{"formula": "m-hafnium oxide", "case": "titanium interstitial, total magnetic moment 0 μB for q = +4 and 1 μB for q = +3", "xc": "DD-r2SCAN", "remark": "such values missed their lab check", "emission linewidth at 0 K for electron capture by the +4 charge state [eV]": 0.51}
{"formula": "4H-SiC", "sg": "P63mc", "case": "Pt on Si's site, on the hexagonal site of Si, net spin 3 μB at charge -1 and 2 μB at charge -2", "xc": "r2SCAN meta-GGA", "remark": "such values missed their lab check", "PL band width W(0 K) for hole capture by the -2 state [eV]": 0.32}
{"formula": "silicon", "case": "tungsten interstitial, total magnetic moment 1 μB for q = +1 and 0 μB for q = 0", "xc": "HSE06 hybrid DFT", "remark": "such values missed their lab check", "emission linewidth at 0 K for electron capture by the +1 charge state [eV]": 0.11, "PL band width W(0 K) for hole capture by the 0 state [eV]": 0.11}